DFT results

DD-RSH-CAM gives the $\mathrm{Si_{As}}$ defect in In$_3$AlAs$_4$ (space group P$\bar{4}$3m, cubic) (ordered phase of the alloy) (remark: not converged with the cell's size; spin-orbit coupling matters here, and is left out; this method missed its lab check) a transition level above valence band (0/-1) of 0.12 eV and a transition level below conduction band (0/-1) of 1.04 eV. optB88-vdW//rev-vdW-DF2 predicts that the MoO$_2$(C$_2$H$_4$)F/Mo(110) adsorption system (remark: the same calculation in rev-vdW-DF2 missed its lab check) has a formation energy (against Mo(s), CH4(g), HF(g), H2O(g) and H2(g)) of -2.88 eV. HSE06 predicts that P on Ge's site next to interstitial F in diamond-cubic Ge (space group Fd-3m) (at the measured lattice, charge 0, C3v symmetry, local vibrational mode: the highest of 2, 2-fold degenerate) (remark: the cell may be too small) has a harmonic wavenumber (64-site cell, one k-point) of 349 cm-1. r²SCAN ΔSCF on r²SCAN+rVV10 geometries gives a Mo atom (in Cl3MoO; bonded to O and 3 Cl, and to 2 W of the surface) of the adsorbed product of the step MoOCl4 → MoOCl3* + Cl* on clean W(110) (adsorbed at a surface density of 0.88 × 10¹⁴ per cm²) (remark: not checked against measurements; not fully relaxed in its magnetic state; the product may have lower forms; less sure for a transition metal in a compound) a core-level Mo 3d5/2 binding-energy shift (relative to Mo bonded to O and 4 Cl in gaseous MoOCl4, after adding the adsorbate-free surface's work function) of -7.24 eV, an initial-state part of the Mo 3d5/2 shift (relative to Mo bonded to O and 4 Cl in gaseous MoOCl4, after adding the adsorbate-free surface's work function) of -3.73 eV and a final-state (screening) part of the Mo 3d5/2 shift (relative to Mo bonded to O and 4 Cl in gaseous MoOCl4, after adding the adsorbate-free surface's work function) of -3.51 eV. PW6B95-D3(BJ)//ωB97X-D3(BJ) predicts that an intermediate of the gas-phase oxidative addition Ru(C2H5)Cp(CO) + CH4 → RuH(C2H5)(CH3)Cp(CO) (2S+1 = 1, both reactant-side and product-side bonds present) (remark: not checked against measurements) has an enthalpy at 298 K relative to the separated reactants of 43.9 kJ/mol. r²SCAN molecular dynamics gives one impact of a neutral 15 eV Ar atom on bare Cu(111) (incident along the normal, on a line that passes 0.71 Å from Cu at the top and 1.90 Å from Cu at the top, slab at 0 K, depths below the host's highest atom, negative above it) (remark: one trajectory, not a mean) a kinetic energy of the projectile (at 1.3 fs) of 15.02 eV, a kinetic energy of the projectile (at 8.9 fs) of 14.97 eV, a kinetic energy of the projectile (at 16.6 fs) of 14.74 eV, a kinetic energy of the projectile (at 24.4 fs) of 13.61 eV, a kinetic energy of the projectile (at 33.1 fs) of 6.62 eV and a kinetic energy of the projectile (at 35.2 fs) of 4.09 eV. ωB97M-V/SMD//B3LYP-D4 predicts that F⁻-induced Si–O bond scission in the SiO$_2$ model cluster Si(OH)$_3$-OSi(OH)$_3$ in water (1 further explicit water, etchant at 1 mol/L, associative path) (remark: this method missed its lab check; with so few waters the separated reactants lie too high, so the etchant seems too reactive) has an electronic energy of the reactant complex relative to the separated reactants of -98.9 kJ/mol, an electronic energy of the first transition state relative to the separated reactants (Si-F forms) of -73.7 kJ/mol, an electronic energy of the intermediate relative to the separated reactants (adduct) of -93.6 kJ/mol, an electronic energy of the second transition state relative to the separated reactants (Si-O breaks) of -46.4 kJ/mol and an electronic energy of the product complex relative to the separated reactants of -68.1 kJ/mol. scalar-relativistic r²SCAN gives an isolated pair of neutral Ni and Ag atoms (lowest electronic state found, positive if the Ag end is positive) a dipole moment (0.7 Å apart) of 1.76 D, a dipole moment (0.8 Å apart) of 1.97 D, a dipole moment (0.9 Å apart) of 2.09 D, a dipole moment (1 Å apart) of 2.00 D, a dipole moment (1.1 Å apart) of 1.47 D and a dipole moment (1.2 Å apart) of 0.66 D. BEEF-vdW on rescaled rev-vdW-DF2 geometries gives substitutional As at a lattice site 2.2 Å below the stepped Rh(211) surface (remark: the same calculation in rev-vdW-DF2 missed its lab check on pure metals) a substitution energy (As taken from gaseous AsH3 minus 3/2 H2, Rh returned to solid Rh) of -1.08 eV and a segregation energy (from the like site 4.5 Å deep, negative if this site is favored) of -0.34 eV. r2SCAN gives H on O's site in alpha-quartz SiO2 (space group P3221) a unpaired electrons (charge +1) of 0.0, a unpaired electrons (charge 0) of 1, a unpaired electrons (charge -1) of 0.0 and a local moment on the H atom (charge 0, in its PAW sphere) of 0.00 μB. rev-vdW-DF2 gives the reaction AlH(N(CH3)3)* → Al(N(CH3)3)* + H* on Al/Ni-terminated NiAl(110) (remark: this method puts whole depositions too far uphill) a reaction energy (each species adsorbed separately) of -0.01 eV. PBEsol ΔSCF on HSE06 geometries gives the mean line of the regular Zn atoms inside the amorphous InGaZn4O7 in a stack of amorphous Al$_2$O$_3$ on an amorphous InGaZn$_4$O$_7$ substrate (remark: one small model of the interface) a core-level Zn 2p3/2 binding energy (from the valence band maximum of amorphous InGaZn4O7, calibrated to one measured line) of 1019.96 eV. PBE0-D3(BJ)/SMD//B3LYP-D4 predicts that HF-mediated Sc–O bond scission in the Sc$_2$O$_3$ model cluster Sc(OH)$_2$(H$_2$O)-OSc(OH)$_2$(H$_2$O) in water (extra explicit waters: 3, etchant: 1 M, path: new group binds to the metal first) (remark: this method missed its lab check; the change with temperature is unreliable; the metal has fewer neighbors than in many solids, so may react far more easily than its film; the metal may hold too few waters; ωB97M-V's barriers on metals are below measured ones; forms with a further bridge, which can be much lower, were left out) has a log10 of the Eyring rate per bond in s⁻¹ (80 °C, 1 mol/L of etchant) of 5.6. rev-vdW-DF2 predicts that Ru(dmbd)(CO)3 adsorbed on Ru(0001) precovered with 1.3 dmbd per nm² (1.59 nm² cell, dmbd: 2,3-dimethylbutadiene) (remark: a ligand is bound by another atom than usual) has a longest C-O bond length within the adsorbate of 1.25 Å. DD-PBE0 on r²SCAN+rVV10 geometries predicts that Sn-alloyed SrTiO$_3$ perovskite with 5 Sn on the Ti sublattice per 8 formula units (one SQS realization, zero-stress geometry, s.g. P1) (remark: not checked against measurements; its symmetry isn't settled) has a calculated band gap of 4.73 eV. ωB97M-V//PBE0-D3(BJ) gives the gas-phase reaction [V(CF3)4]2 → 2 V(CF3)4 (remark: not checked against measurements; a ground state's spin is unsure) a dissociation enthalpy at 298 K of 25.0 kJ/mol, a Gibbs energy of reaction at 298 K and 1 bar of -40 kJ/mol, a Gibbs energy of reaction at 500 K and 1 bar of -83 kJ/mol and a Gibbs energy of reaction at 700 K and 1 bar of -123 kJ/mol. LAK on r²SCAN geometries predicts that an O atom (bonded to 1 In, 1 Ga and 1 Zn; 3.67 Å from the defect) at an O vacancy holding one H (charge -1; as H on metal; the missing O was bonded to 1 In, 1 Ga and 1 Zn; nearest metals In at 1.7 Å, Ga at 1.8 Å, Zn at 2.1 Å, Zn at 2.8 Å and Ga at 3.1 Å) in amorphous phase of InGaZnO$_4$ (3 K/ps quench) (remark: such values missed their lab check; a learned potential made the glass; metals trap two of the electrons, and in HSE06 such forms are almost never as stable as charge +1) has a quadrupole coupling C_Q of ¹⁷O of 4.30 MHz. r2SCAN gives an O atom (bonded to 1 Ga and 2 Zn; 1.91 Å from the defect) at interstitial H (charge -1; as a hydroxyl; nearest metals Ga at 2.5 Å, In at 2.7 Å, Ga at 2.8 Å, In at 3.0 Å and Zn at 3.1 Å) in amorphous indium gallium zinc oxide with an atomic ratio of In:Ga:Zn = 1:1:2 (remark: not checked against measurements; a learned potential made the glass; the structure isn't a minimum in HSE06; metals trap two of the electrons, and in HSE06 such forms are almost never as stable as charge +1; includes a lasting rearrangement of the glass; without the cell's charged background, about 0.2 eV higher per unit of positive charge; with the core hole its sign may differ) an initial-state O 1s binding-energy shift (relative to its element's mean in the defect-free film) of -0.13 eV and an initial-state O 1s binding-energy shift (relative to the same atom without the defect) of 0.15 eV. HSE06-D3(BJ)//r²SCAN+rVV10 gives the vacancy left by removing a top Pd atom (originally bonded to 4 Cl) and 2 Cl on (110)-oriented α-PdCl$_2$ (A = 1.55 nm² per surface cell) (remark: not checked against measurements) a change in energy once the other metal atoms can change sites of -1.17 eV. RPBE on rescaled rev-vdW-DF2 geometries gives substitutional W at a top-layer Si site of the Si-terminated IrSi(011) surface (unit cell with b < a < c) (remark: the same calculation in rev-vdW-DF2 missed its lab check on pure metals; reference state: a whole plane shifted sideways, so it may depend on the slab's size) a segregation energy (from the like site 4.5 Å deep, negative if this site is favored) of 0.85 eV. optB86b-vdW gives monolayer BN on a polar monolayer of CuInP2Se6 (√7×√7 on 1×1 cells, rotated by 19°, the polar layer strained to fit, as the polar layer's dipole switches from away from BN to toward it) (remark: not checked against measurements) a change in energy of -0.96 meV/Å², a change in the electrostatic potential step (vacuum above minus below) of 0.640 V, a change in the valence band offset (BN's edge minus the polar layer's) of -0.279 eV and a change in the mean electrostatic potential at BN's atoms relative to the polar layer's of 0.328 V. RPBE//r²SCAN+rVV10 gives the reaction Hf(N2H4)2* + 4 Cl* → Hf vacancy + HfCl4(N2H4)2(g) at a top Hf atom (originally bonded to 4 O and 3 Cl) on surface-chlorinated monoclinic HfO$_2$($\bar{1}$11) (Cl coverage: 9.2 atoms/nm²) (A = 1.31 nm² per surface cell) (remark: not checked against measurements; includes the strain of a crowded layer; may include a rearrangement of the surface) a desorption energy of the etch product of -0.18 eV. LDA gives the polar Pca2₁ phase of HfO$_2$ with 6.25 cat.% Sn (zero pressure, one Hf$_{30}$Sn$_2$O$_{64}$ SQS) (remark: not checked against measurements) a mean optical permittivity of 5.16. LDA on rescaled PBEsol geometries gives the [010] step on the (100) surface of iridium (space group Fm$\bar{3}$m, cubic) (single-layer height, without reconstruction) (remark: the same calculation in r2SCAN+rVV10 missed its lab check; not converged with the slab's thickness or the k-mesh) a ratio of step energies (this one's per length to that of the step along [011]) of 1.79. rev-vdW-DF2 gives the reaction C6H6* → cyclo[CCHCHCHCHCH]* + H* on Si-terminated C54-TiSi2(111) precovered with 18.4 Si per nm² (lateral cell area: 1.36 nm²) (remark: this method missed its lab check on clean surfaces' barriers; the surface itself rearranges; the layer rearranges into a lower form than its reference; the layer is metastable; only an estimate, as no saddle converged) an energy of the transition state relative to the gas-phase reactant of -0.07 eV. transition-state theory on HSE06-D3(BJ)//r²SCAN+rVV10 (no better than guessing on published processes) predicts that the initial uptake of MoCl5 after the inhibitor (dimethylamino)trimethylsilane (100 Pa; a layer with a one-molecule gap in each cell wherever it stays) on H-Si(100) (2×1, singly terminated dimer atoms) relative to a-SiO$_2$ at a surface OH coverage of 4.1 nm⁻² (partial pressure of the precursor: 10 Pa) (remark: r2SCAN+rVV10 missed its lab check on sticking probabilities; first steps on ideal surfaces, not a film's selectivity; one patch of a glass that a learned potential made; the slab has a lower form; this approach missed its lab check on selectivity) has a log10 of the uptake rate on H-terminated Si over that on SiO2 (250 °C) of 4.9. r²SCAN on PBEsol geometries predicts that randomly distributed Ge_Si substitutional defects in molybdenum disilicide (space group I4/mmm, tetragonal) (defect-to-lattice-site ratio 5.8:100, corresponding to 9% of the silicon positions) has a rough share of the projected density of states at the Fermi level (on Mo) of 84 %, a rough share of the projected density of states at the Fermi level (on Si) of 14 % and a rough share of the projected density of states at the Fermi level (on Ge) of 2 %. ωB97M-V//ωB97X-D3(BJ) predicts that the reaction Mo(CO)(PF3)(g) + e⁻ → Mo(PF3)⁻(g) + CO(g) (remark: not checked against measurements; a ground state's spin is unsure; spin-contaminated) has a thermochemical threshold energy at 0 K of 0.67 eV. LAK on r²SCAN geometries predicts that an O atom (neighbours Zn at 1.89 Å (which has 3 O), Ga at 1.93 Å (4 O), Zn at 2.02 Å (4 O), Zn at 2.31 Å (5 O); 2.36 Å from the defect) at an O vacancy (charge +1; the missing O was bonded to 1 Ga and 2 Zn; nearest metals Ga at 1.8 Å, Zn at 2.1 Å, Zn at 2.3 Å, Zn at 3.2 Å and Ga at 3.4 Å) in amorphous Ga-Zn-O with Ga:Zn = 1:2 (remark: a learned potential made the glass; it may ionize in a larger cell; this form is never the stable one in HSE06) has a net s spin on the atom (in its PAW sphere) of 0.012 electrons and a net p spin on the atom (in its PAW sphere) of 0.058 electrons. r²SCAN on HSE06 geometries gives Al on Si's site in Si2N2O (space group Cmc21) (charge 0, spin 1/2, about C1 symmetry, nucleus: O with 1 Si at 1.59 Å and 1 Al at 1.69 Å, 2.88 Å from the atom with the most spin) a quadrupole coupling eQVzz/h of ¹⁷O of -2.99 MHz and a net spin on the atom (in its Voronoi cell) of 0.023 electrons. PBEsol predicts that polar orthorhombic (Pca21) HfO2 with La on 6.25% of the cation sites and Ta on 6.25% of the cation sites (stress-free, one quasi-random Hf28La2Ta2O64 cell, single domain, axis 1 the long one and 3 along the polarization as counted from fluorite) (remark: not checked against measurements) has a piezoelectric constant e33 of -1.49 C/m², a piezoelectric constant e31 of -1.75 C/m², a piezoelectric constant e32 of -1.39 C/m², a piezoelectric constant e15 of -0.24 C/m² and a piezoelectric constant e24 of 0.71 C/m². ωB97X-D3(BJ) gives the reactant complex of the gas-phase oxidative addition Rh(C2H4)(acac) + SiH2Cl2 → RhH(SiHCl2)(C2H4)(acac) (singlet; acac: acetylacetonate) a Si-H distance (bond that the reaction breaks) of 1.47 Å, a Si-H Mayer bond order (bond that the reaction breaks) of 0.95, a Rh-Si distance (bond that the reaction forms) of 3.33 Å, a Rh-Si Mayer bond order (bond that the reaction forms) of 0.00, a Rh-H distance (bond that the reaction forms) of 3.83 Å and a Rh-H Mayer bond order (bond that the reaction forms) of 0.00.